First-principles data

formula  system  functional  remark  result
V_Al near the interface of coherently strained Al₀.₂₅Ga₀.₇₅N on GaN(0001)  3.5 Å into the Al0.25Ga0.75N from interface 2, the N face, (000-1), of GaN against Al0.25Ga0.75N, at a site bonded to 4 N  DFT-HSE06  one site in one model; this method missed its lab check  isotropic HFCC (14N) of the atom with the largest spin population, charge state -1 18.6 MHz
V_Al near the Si₃N₄/Al₀.₂₅Ga₀.₇₅N interface on the polar faces of Al₀.₂₅Ga₀.₇₅N  5.8 Å into the Al0.25Ga0.75N from interface 1, the metal face, (0001), of Al0.25Ga0.75N against Si3N4, at a site bonded to 4 N  DFT-HSE06  one site in one model; this method missed its lab check  isotropic HFCC (14N) of the atom with the largest spin population, charge state -2 38.0 MHz